Calculated properties

| Formula | Symmetry | Case | Functional | Remark | Result | experiment |
|---|---|---|---|---|---|---|
| monoclinic La4Pd10In21(20-1) | C2/m | top layer In, then In and La | r²SCAN | - | vacuum work function 3.74 eV | - |
| CaGe2O5 | Pbam | - | r²SCAN | - | energy above the hull (EAH) 0.0 meV per atom; cohesive energy per atom 5.29 eV/atom; volumetric mass density 5.08 g cm⁻³ | CaGe2O5 (phase not stated): density = 4.86 g/cm³ |
| BaMo6S8 | R-3 | dilute Rh solute | r²SCAN | it replaces Mo; with a chemical potential of -0.27 eV for the replaced atom | solution energy relative to the elemental solute -0.20 eV | - |
| Cu5Zn2Ga2 | C2/m | - | r²SCAN | - | Cu–Ga nearest-neighbor distance 2.41 Å; Cu–Zn nearest-neighbor distance 2.42 Å; closest Cu–Cu contact distance 2.52 Å | - |
| MoSi2-type Zr2Cu(001) | - | top layer a half-occupied layer of Cu, then Zr | r²SCAN | - | vacuum work function 4.25 eV | - |
| rhombohedral BaCa2Mg9(10-11) | R-3m | top layer a half-occupied layer of Ba, then Mg | r²SCAN | - | vacuum work function 2.79 eV | - |
| MoSbOF9 | P21/c | (001) surface, ending in half a plane of F over half a plane of F and O | r2SCAN+rVV10 | - | surface energy γ 0.13 J m⁻² | - |
| monoclinic Rb2TbScTe4 | P2/m | V(Tb) center | r2SCAN+rVV10 with HSE06 band edges | further charges may be stable | emission bandwidth at 300 K for electron capture by a center of charge -2 0.30 eV | - |